DFT results

ZrO2 (space group P42/nmc)
functional: DFT (PBEsol)
remark: doubtful
orientationally averaged effective hole mass (harmonic average): 1.513 m_0

CsCl-type SiCo (space group #221)
functional: DFT (PBE)
cell volume per atom: 11 A^3/atom

Pb2HfSnO6 (space group #123), at 10 GPa
functional: MACE-MPA-0 (machine-learned potential)
cell volume per atom: 13 A^3/atom

rock salt LiCl (space group #225)
functional: mBJ
calculated direct band gap: 8.527 eV
expt.: band gap = 9.4 eV (NaCl structure)